DFT results

ZrP2S6 (Fdd2, no. 43) | r²SCAN+rVV10 (remark: elastically unstable) | density: 2.41 g/cm³
Li6Fe2O7 (P-1) | r²SCAN+U | energy of formation: -1.9 eV/atom